a 3-atom Au cluster on bare TiN(100), lowest heaped or upright form by r²SCAN+rVV10 -> min. d(Au–Au), intracluster 2.50 angstrom, shortest distance to a surface N atom 2.10 angstrom, cluster net charge from Bader analysis -0.80 e, net spin magnetization of the cluster by Hirshfeld partitioning 0.0 μ_B, adhesion energy from a single-point free-cluster reference at the supported geometry (positive if bound) 4.25 eV
Au3 cluster on Cu(100), most stable 3D or vertical isomer by r²SCAN+rVV10 -> min. d(Au–Au), intracluster 2.62 angstrom, shortest distance to a surface Cu atom 2.53 angstrom, cluster net charge from Bader analysis -0.77 e, net spin magnetization of the cluster by Hirshfeld partitioning 0.0 μ_B, adhesion energy from a single-point free-cluster reference at the supported geometry (positive if bound) 6.65 eV
Au5 cluster adsorbed on monolayer WSe2, energetically best arrangement flat on the substrate by r²SCAN+rVV10 (remark: the program warned about an electronic state; the flat form isn't level) -> min. d(Au–Au), intracluster 2.62 angstrom, shortest distance to a surface Se atom 2.60 angstrom, cluster net charge from Bader analysis -0.19 e, net spin magnetization of the cluster by Hirshfeld partitioning 0.8 μ_B, adhesion energy from a single-point free-cluster reference at the supported geometry (positive if bound) 2.24 eV
3-atom gold cluster adsorbed on θ-TaN(0001) whose next N sites are all filled by NH, energetically best arrangement flat on the substrate by PBEsol (remark: an idealized termination) -> min. d(Au–Au), intracluster 2.53 angstrom, shortest distance to a surface H atom 2.25 angstrom, cluster net charge from Bader analysis -0.65 e, net spin magnetization of the cluster by Hirshfeld partitioning 0.0 μ_B, adhesion energy from a single-point free-cluster reference at the supported geometry (positive if bound) 2.28 eV
Au_4 on bare Ge(100)-p(2×2) featuring buckled surface dimers, no passivation, energetically best arrangement flat on the substrate by r²SCAN+rVV10 (remark: the flat form isn't level) -> min. d(Au–Au), intracluster 2.62 angstrom, shortest distance to a surface Ge atom 2.41 angstrom, cluster net charge from Bader analysis -0.93 e, net spin magnetization of the cluster by Hirshfeld partitioning 0.0 μ_B, adhesion energy from a single-point free-cluster reference at the supported geometry (positive if bound) 6.78 eV
Au3 cluster on Rh(111), energetically best arrangement flat on the substrate by PBEsol -> min. d(Au–Au), intracluster 2.69 angstrom, shortest distance to a surface Rh atom 2.65 angstrom, cluster net charge from Bader analysis -0.38 e, net spin magnetization of the cluster by Hirshfeld partitioning 0.0 μ_B, adhesion energy from a single-point free-cluster reference at the supported geometry (positive if bound) 6.84 eV
adsorbed Au cluster of size n = 5 on an isolated MoS2 monolayer with a 1/16 fraction of S vacancies in its top S plane, most stable 3D or vertical isomer by r²SCAN+rVV10 -> min. d(Au–Au), intracluster 2.55 angstrom, shortest distance to a surface S atom 2.27 angstrom, cluster net charge from Bader analysis -0.22 e, net spin magnetization of the cluster by Hirshfeld partitioning 0.1 μ_B, adhesion energy from a single-point free-cluster reference at the supported geometry (positive if bound) 4.90 eV
2-atom Au cluster on Si(100)-(2×1):H with one H on each dimer atom, lowest-energy isomer located, incl. any surface reaction by r²SCAN+rVV10 (remark: it reacts with the surface, and a lower structure may well be missing) -> min. d(Au–Au), intracluster 2.66 angstrom, shortest distance to a surface H atom 1.64 angstrom, cluster net charge from Bader analysis -0.57 e, net spin magnetization of the cluster by Hirshfeld partitioning 0.0 μ_B, adhesion energy from a single-point free-cluster reference at the supported geometry (positive if bound) 3.27 eV